Simulation summary

MgZnO2 (space group C2/m) by DFT-LDA => relative energy E_rel (reference: Cmmm ordering) -2.489 meV atom⁻¹
Y3AlN4 (space group I4/mmm), ordered Immm structure with 50% unlike-atom pairs by DFT (PBEsol) => relative energy E_rel (reference: Cmmm ordering) 18.95 meV atom⁻¹
Na3RbF4 (space group Cmmm), ordered Imma structure with 42% unlike-atom pairs by SevenNet-0 (machine-learned potential) => relative energy E_rel (reference: Cmmm ordering) 0.000 meV atom⁻¹